Simulation summary

DFT-PBEsol run on SrCaTi2O6 (space group I-42m), Pb_Sr, on 1 of 4 sublattice sites (remark: doubtful: it includes the strain energy of another functional's geometry) finished: substitution energy = 4.3 eV